DFT results

## Li3Ga2AlO6(010) (C2/m), 13.0 Å thick film
DFT (PBE) results
remark: doubtful: it includes the strain energy of another functional's geometry
surface energy σ: 1.7 J/m2

## Y2CSe (R-3m), (11-20) surface, 7.4 Å film
DFT (PBE) results
E_vac − E_VBM: 3.3 eV

## MnP (manganese phosphide), thin (001)-oriented layer, around 9 angstroms thick, outermost phosphorus swapped out for arsenic
DFT (PBEsol) results
remark: doubtful: the cells may be in different spin or electronic states, so their differences needn't come from the stated change
magnetization M: 0.6 μB/atom

## ordered Ge0.25Si0.75(100) (P2/m), 12.8-Å-thick slab passivated with hydrogen
HSE06@PBE results
E_vac − E_VBM: 5.0 eV